Calculated properties

ZrHf₃N (Cm, monoclinic), molybdenum dissolved at low concentration | DFT (r2SCAN) | solution enthalpy ΔH_sol of molybdenum: 1.13 eV | solution energy of Mo referenced to its chemical potential at saturation: 1.36 eV | Mo impurity relaxation volume Ω_rel: -8.3 Å3
Ag₂Cu₇ (I4/mmm, tetragonal) | DFT (r2SCAN) | ρ: 9.54 g/cm3 | ΔE vs. competing phases: 55 meV atom⁻¹ | energy of cohesion: 3.61 eV per atom | N(EF): 0.28 per eV per atom
antiperovskite AuCa₃N | r2SCAN, harmonic | lowest zone-center optical phonon frequency from r2SCAN (imaginary modes shown as negative): 70 cm⁻¹ | highest Γ-point phonon frequency without LO-TO splitting (r2SCAN): 330 cm⁻¹ | softest cell-doubling zone-boundary phonon in r2SCAN (imaginary frequencies given as negative): -35 cm⁻¹ | largest-magnitude imaginary frequency in the r2SCAN phonon spectrum (shown as negative, 0 if none): -35 cm⁻¹ | r²SCAN maximum phonon frequency ω_max: 417 cm⁻¹
Sn3S4 (C2/m) | QSGW with the vertex | QP energy gap at the vertex-corrected QSGW level: 0.87 eV | vertex-corrected QSGW direct band gap: 0.87 eV